DFT results

Within DFT-r2SCAN, a (311) slab of C1 Cr3 V3 (Fd-3m) (no spin) is found to have a γ_surf of 3.45 J m-2.
Within DFT-r2SCAN, the (10-10) surface of Ba3FeNb2O9 (P-3m1) is found to have a γ_surf of 1.00 J m-2.
A (100) slab of Ag1 P1 S1 (Pnma) was studied in r2SCAN+rVV10, where its γ_surf equals 0.42 J m-2.
The (110) surface of LiBi (P4/mmm) was studied in DFT-r2SCAN, where its γ_surf equals 0.35 J m-2.
Within DFT-r2SCAN, a (013) slab of Co1 Ni2 (Immm) is found to have a γ_surf of 2.27 J m-2.
Within DFT-r2SCAN, a (10-2) slab of O7 Sc2 Si2 (P-1) is found to have a γ_surf of 0.98 J m-2.
Within DFT-r2SCAN, the (210) surface of Cu8Mg4Ge4PTe15 (Cm) is found to have a γ_surf of 0.41 J m-2.
A (11-20) slab of Cd3 Mg3 Rh2 (R3m) was studied in DFT-r2SCAN, where its γ_surf equals 0.97 J m-2.